Calculated properties

[GGA-PBEsol] BaZrO3 with the perovskite structure, (001) film at +3% biaxial strain, space group Ima2, pseudocubic axes a ≤ b (remark: not checked against measurements; functionals disagree on how polar it is): average a-axis polar displacement of zirconium atoms = 0.056 Å, average b-axis polar displacement of zirconium atoms = 0.056 Å, mean polar off-centring of zirconium along the c axis = 0.000 Å
[r²SCAN on r²SCAN+rVV10 geometries] O-covered Mo(110) (0.50 ML, threefold sites, 2×1), surface Mo atom (bonded to O and 10 Mo, and to N of the adsorbate; 0.9 Å below the adsorbate-free surface's top heavy atom; one of 2 alike) beside intact adsorbed Hf(NMe2)4, coverage 0.89 per nm² (remark: partly dissociated, with a bond stretched by over 18%; at best metastable, as a reacted form is lower): net Bader charge of the molybdenum atom in the ground state = 0.51 e, Bader charge on Mo in the core-hole state, including the charge of the hole = 0.08 e
[r²SCAN] alpha-Al2O3 [R-3c], H_i–Si_Al complex, charge 0 (remark: such values missed their lab check): oxygen 1s initial-state core-level shift (CLS) in binding energy with respect to the pristine crystal, for the one atom with the lower value among 2 inequivalent types 1.9 Å from the center of the defect = 0.09 eV, initial-state O 1s core-level binding energy shift relative to the pristine crystal for an atom 1.9 Å from the defect center (higher value of 2 inequivalent site types at that distance) = 0.17 eV, O 1s XPS binding energy shift from the pristine host (initial-state approximation, one atom 2.1 Å away from the defect center) = -1.89 eV, O 1s XPS binding energy shift from the pristine host (initial-state approximation, one atom 2.2 Å away from the defect center) = 0.48 eV, O 1s XPS binding energy shift from the pristine host (initial-state approximation, one atom 2.3 Å away from the defect center) = 0.53 eV, O 1s XPS binding energy shift from the pristine host (initial-state approximation, one atom 2.4 Å away from the defect center) = 0.93 eV
[r²SCAN on PBEsol geometries] Pd2Si [P-62m], randomly placed Si vacancies, 5.8 per 100 lattice sites, or 17% of the Si sites (remark: many defects may have changed form on relaxing; a cell changed shape, which a film might not allow): approx. Si share of PDOS(E_F) = 11 %, approx. Pd share of PDOS(E_F) = 89 %
[r²SCAN] O-site N dopant in a-InGaZnO4 (270 K/ps quench), at an O site originally bonded to Ga at 1.90 Å, Ga at 2.04 Å, In at 2.12 Å, In at 2.30 Å (remark: a learned potential made the glass; not checked against measurements, and a related check on crystals missed; one site in one model): transition level ε(+/-) measured from the VBM = 1.04 eV
[r²SCAN] hole-induced peroxide defect (self-trapped holes, net charge +2) in amorphous In-Ga-Zn oxide of atomic ratio In:Ga:Zn = 2:3:1, on atoms within a few Å of an O site at the top of the valence band, originally bonded to Ga at 1.90 Å, Zn at 1.96 Å, In at 2.09 Å (remark: a learned potential made the glass; not checked against measurements, and a related check on crystals missed; a single hole may be bound too weakly; one site in one model; the holes would rather be in the valence band): effective electron correlation energy (U) = -0.27 eV
[GGA-PBEsol] polar orthorhombic (Pca21) Hf0.5Zr0.5O2 with Y on 3.12% of the cation sites, Sc on 3.12% of the cation sites and compensating vacancies on 1.56% of the O sites, stress-free, one quasi-random Hf15Zr15YScO63 cell (remark: not checked against measurements): theoretical band gap (counting any defect levels) = 3.50 eV
[PBEsol on r²SCAN+rVV10 geometries] a free-standing (111) film of 5 cation layers cut from rhombohedral (R3) HfO2, indexed on a 5.1 × 5.1 × 5.1 Å cell, with 1 × (OH⁻ added on the positive face and H⁺ added on the negative face) per 44 Å² cell, faces named by its polarization as cut (remark: not checked against measurements; the film left that phase as it relaxed, and what it became depends on the search): slab energy in excess of the bulk crystal and free H2O at 0 K, divided by the total area of both surfaces = 0.547 J/m^2, formation energy relative to monoclinic P21/c bulk and gas-phase H2O at 0 K = 343.0 meV per cation
[PW6B95-D3(BJ)//ωB97X-D3(BJ)] the gas-phase reaction MoCl5 + Si(NH2)(OSiH3)3 → Mo(NHSi(OSiH3)3)Cl4 + HCl, second reactant: a molecular model of an amino group on oxide; surface modeled: silicon oxynitride (remark: not checked against measurements): enthalpy barrier at 298 K with respect to the free reactants on the doublet potential energy surface = 0.1 kJ/mol
[r²SCAN] excess La atom dissolved in P-doped SiO2 glass with P:Si of 1:8, Fermi level at mid-gap (remark: not checked against measurements; the glass is a bond-switching model): minimum-energy charge state q = 1 e
[transition-state theory on r²SCAN+rVV10] clean (0001) facet of Ru, reaction OctPO3H2 → C8H18O3P* + H* (by C-H scission; OctPO3H2 = octylphosphonic acid), 1.57 nm² cell, gas at 10 Pa (remark: this method missed its lab check on sticking probabilities; assumes that the H is carried off; crowded by its periodic images; with estimated vibrations): common logarithm of the net per-site reaction rate in s⁻¹ at 150 °C, competition from other reactions ignored = 4.3, common logarithm of the net per-site reaction rate in s⁻¹ at 250 °C, competition from other reactions ignored = 4.2, common logarithm of the net per-site reaction rate in s⁻¹ at 350 °C, competition from other reactions ignored = 4.2, common logarithm of the net per-site reaction rate in s⁻¹ at 450 °C, competition from other reactions ignored = 4.1
[ωB97M-V//ωB97X-D3(BJ)] the gas-phase ion-pair formation e⁻ + Si(O)MeF → SiMeF⁺ + O⁻ + e⁻ (remark: not checked against measurements): 0 K thermochemical threshold energy = 13.45 eV
[rev-vdW-DF2 on r²SCAN+rVV10 geometries] phosphosilicate glass with one P to eight Si (modelled as Si32P4O74), one Ar atom, at one cell's lowest site, centred 3.26 Å from the nearest atom of the undisturbed glass, closest contact Ar to O 3.27 Å (remark: not checked against measurements; the glass is a bond-switching model): E(host + dissolved gas) − E(host) − E(free gas) = -0.27 eV
[r²SCAN ΔSCF on r²SCAN+rVV10 geometries] AlN(0001) slab with three F adatoms per four first-layer Al atoms, surface Al atom (bonded to 3 N, and to Cl of the adsorbate; 1.7 Å below the adsorbate-free surface's top heavy atom; one of 2 alike) beside intact adsorbed HfCl4, coverage 1.00 per nm² (remark: its lab check passed, but had no case like this; the slab has an unscreened polarization field; a bond of the surface opens): final-state term of ΔE_B(Al 2p3/2) relative to the substrate peak = 0.07 eV
[r²SCAN+rVV10] α-cristobalite SiO2(101) with a single-silanol density of 4.9 nm⁻², band of the rock of CH2 bonded to two C (mixed with the rock of CH3 bonded to C; one mode per cell) at the reacting site after the step O-H* + Ru(EtCp)(dmpd) → O-Ru(EtCp)* + Hdmpd (dmpd = 2,4-dimethylpentadienyl), 1.6 nm² cell (remark: not checked against measurements; the product may have lower forms): infrared band strength per cell for out-of-plane polarisation = 4.1 km/mol
[r²SCAN] PtSi [Pnma], P_Pt center (remark: not checked against measurements; the crystal distorts easily, so it may depend on the cell): defect formation energy relative to the lowest-energy P site at the Pt-rich limit where a native defect becomes spontaneous = 1.20 eV, defect formation energy relative to the lowest-energy P site at the Si-rich limit where a native defect becomes spontaneous = 0.09 eV, relative formation energy of P (most stable site = 0) at chemical potentials midway between the two limits = 0.64 eV
[LAK on r²SCAN geometries] amorphous Ga2O3, O atom (bonded to 4 Ga; 3.50 Å from the defect) at an O vacancy (charge +2; the missing O was bonded to 3 Ga; nearest metals Ga at 2.1 Å, Ga at 2.4 Å, Ga at 3.0 Å, Ga at 3.2 Å and Ga at 3.5 Å) (remark: such values missed their lab check; a learned potential made the glass; the structure isn't a minimum in HSE06; includes a lasting rearrangement of the glass): ¹⁷O quadrupolar coupling constant C_Q = 2.63 MHz
[scalar-relativistic LDA] free pair of neutral neon and manganese atoms, lowest electronic state found, head-on collision, by centre-of-mass energy (remark: not checked against measurements): minimum approach distance at an energy of 1 eV = 1.840 Å, minimum approach distance at an energy of 3 eV = 1.582 Å, minimum approach distance at an energy of 10 eV = 1.322 Å, minimum approach distance at an energy of 30 eV = 1.082 Å, minimum approach distance at an energy of 100 eV = 0.811 Å, minimum approach distance at an energy of 300 eV = 0.585 Å
[harmonic transition-state theory on RPBE//rev-vdW-DF2] the reaction CH3CCC(CH3)O* → CH3C(O)CCCH2* + H* on Ru/Si-terminated CsCl-type RuSi(110): 200 °C forward rate constant, log10(k/s⁻¹) = 4.1, 300 °C forward rate constant, log10(k/s⁻¹) = 5.6, 400 °C forward rate constant, log10(k/s⁻¹) = 6.7, common logarithm of the rate constant of the back reaction in s⁻¹ per site, at 300 °C and unit coverages = 9.4, log₁₀ of the surface reaction probability per collision from the gas phase at 300 °C = -5.6
[HSE06 on r²SCAN+rVV10 geometries] rock salt AlN with Ca on 16.7% of the cation sites and V on 8.33% of the cation sites, stress-free, one quasi-random Al36Ca8V4N48 cell (remark: this method missed its lab check): theoretical band gap (counting any defect levels) = 1.93 eV
[ωB97M-V//ωB97X-D3(BJ)] the gas-phase ion-pair formation e⁻ + SnF(OH)2 → SnF(OH)⁺ + OH⁻ + e⁻ (remark: not checked against measurements): 0 K thermochemical threshold energy = 10.17 eV
[r²SCAN on HSE06 geometries] diamond cubic Si, Ti_i center, charge +1, spin 3/2, about Td symmetry, nucleus: Si with 4 Si at 2.35 to 2.36 Å, 5.95 Å from the atom with the most spin, mean of 12 alike: Voronoi atomic spin population ρ = 0.005 electrons
[transition-state theory with Eckart tunneling on ωB97M-V//ωB97X-D3(BJ)] gas-phase protolysis Ir(MeCp)(cod) + HCOOH → Ir(HCOO)(cod) + MeCpH, MeCpH: 1-methylcyclopentadiene, cod: 1,5-cyclooctadiene (remark: this method missed its lab check on rates; part of the path wasn't followed, so the barrier may be higher): decadic logarithm of the fraction of reactive collisions in the infinite-pressure limit at 100 °C = -21.9, decadic logarithm of the fraction of reactive collisions in the infinite-pressure limit at 200 °C = -18.6, decadic logarithm of the fraction of reactive collisions in the infinite-pressure limit at 300 °C = -16.4, decadic logarithm of the fraction of reactive collisions in the infinite-pressure limit at 400 °C = -14.8
[PBEsol (partly with r²SCAN force constants) + T-matrix] BN [F-43m], F_i center, charge +1 (remark: not checked against measurements; the defect's scattering is probably a little low; a weak resonance can come from the cell's size; from a small supercell, whose images affect the defect strongly): phonon-scattering resonance frequency f_res = 4.4 THz